Crystal & System & Theory & Wiberg bond order between the central Sc and the leaving N & Central Sc atomic charge (IAO) [e] & Charge of the departing N atom in the intrinsic atomic orbital basis [e] & Wiberg bond order (WBO) of the forming scandium–fluorine bond \\
\hline
the first transition state in the aqueous cleavage of the Sc-N bond of Sc(OH)2(H2O)-NHSc(OH)2(H2O) (a cluster model of ScN) by HF & 3 further explicit waters, etchant at 1 mol/L, a path on which the metal first binds the new group; at this point: Sc-F forms & ωB97M-V/SMD//B3LYP-D4 & 0.46 & 1.40 & -1.01 & 0.07 \\